Simulation summary

When TS2 (In(OH)2(H2O)-NHIn(OH)2(H2O) + H3PO4, In–N cleavage, InN cluster model, aq.) (3 further explicit waters, etchant at 1 mol/L, a path on which the metal first binds the new group; at this point: In-O forms) is calculated with B3LYP-D4/C-PCM, the length of the In–N bond to the leaving group is 2.211 Å, the imag. freq. (abs. value) is 81 cm^-1, the length of the forming In–O bond is 2.730 Å and the angle θ between the incipient bond and the bond to the leaving group (LG) is 99 degrees.

We ran B3LYP-D4/C-PCM on TS2 (InCl2(H2O)-NH2 + H3PO4, In–N cleavage, InN cluster model, aq.) (3 further explicit waters, etchant at 1 mol/L, a path on which the metal first binds the new group; at this point: In-N breaks) and found that its length of the In–N bond to the leaving group is 3.052 Å and its imag. freq. (abs. value) is 146 cm^-1.

When the aqueous In–N cleavage intermediate of In(OH)2(H2O)-NHIn(OH)2(H2O) (cluster model for InN) with F⁻ as the attacking species (3 further explicit waters, etchant at 1 mol/L, a path on which the metal first binds the new group; at this point: with the bond whole and a new group other than water on the metal) is calculated with B3LYP-D4/C-PCM, the length of the In–N bond to the leaving group is 2.169 Å, the length of the new In-F bond is 2.142 Å and the ∠(new ligand–central atom–leaving group) is 91 degrees.

When gaseous In(NEt2) is calculated with PBE0-D3(BJ), the In-L bond length (L bound through N) is 2.115 Å, the IAO partial charge of the central In atom is 0.34 e and the Bader charge of the central In atom is 0.58 e.